Formula, System, Method, Remark, H–N separation at the saddle point for the bond that forms [Å], Hf–N separation at the saddle point for the bond that forms [Å], N–H separation at the saddle point for the bond that breaks [Å], Hf–N separation at the saddle point for the bond that breaks [Å], Lower bound on the magnitude of the imaginary vibrational frequency at the transition state [cm⁻¹], ΔE_ZPE of the transition state with respect to the isolated reactants [eV]
"θ-TaN(0001), with a full layer of NH in the places of the next N", "reaction N-H* + Hf(NMe2)4 → N-Hf(NMe2)3* + HNMe2 (Hf(NMe2)4 = tetrakis(dimethylamido)hafnium), 0.89 nm² cell", r2SCAN+rVV10, crowded by its periodic images; its electronic state is in doubt, 1.45, 2.62, 1.18, 2.33, 579, -0.01